First-principles data

formation of the Ga(NH2)⁺/F⁻ ion pair in electron collisions with free GaF(NH2) molecules; CCSD(T)//ωB97X-D3(BJ) (remark: not checked against measurements); E_th (thermochemical, 0 K): 8.75 eV
gas-phase dissociative electron attachment e⁻ + GeMe3Br → GeMe2Br + CH3⁻; r2SCAN-D4//ωB97X-D3(BJ) (remark: not checked against measurements); E_th (thermochemical, 0 K): 3.23 eV
the gas-phase dissociative ionization e⁻ + WEtCl5 → WCl5⁺ + C2H5 + 2 e⁻; PBE0-D3(BJ)//ωB97X-D3(BJ) (remark: not checked against measurements); E_th (thermochemical, 0 K): 9.45 eV
gas-phase ion-pair formation e⁻ + Ru(allyl)I(CO) → RuI(CO)⁻ + allyl⁺ + e⁻; B2GP-PLYP-D3(BJ)//ωB97X-D3(BJ) (remark: not checked against measurements); E_th (thermochemical, 0 K): 8.89 eV
the gas-phase dissociative electron attachment e⁻ + TaF → Ta + F⁻; B2GP-PLYP-D3(BJ)//ωB97X-D3(BJ) (remark: not checked against measurements; includes a large, rough spin-orbit shift; spin-contaminated; an atom's spin-orbit lowering may be too small); E_th (thermochemical, 0 K): 2.52 eV
gas-phase dissociative ionization e⁻ + GeCl2(NEtMe) → GeCl(NEtMe)⁺ + Cl + 2 e⁻; ωB97M-V//ωB97X-D3(BJ) (remark: not checked against measurements); E_th (thermochemical, 0 K): 10.19 eV
gas-phase negative ion formation via e⁻ + GeH2FCl → GeHFCl⁻ + H; r2SCAN-D4//ωB97X-D3(BJ) (remark: not checked against measurements); E_th (thermochemical, 0 K): 0.60 eV
the gas-phase dissociative ionization e⁻ + SbCl2(OEt) → SbCl(OEt) + Cl⁺ + 2 e⁻; B2GP-PLYP-D3(BJ)//ωB97X-D3(BJ) (remark: not checked against measurements); E_th (thermochemical, 0 K): 16.42 eV